When OsNaCsO4 [#82] is calculated with PBEsol, the cell volume per atom is 23.0 Å³/atom.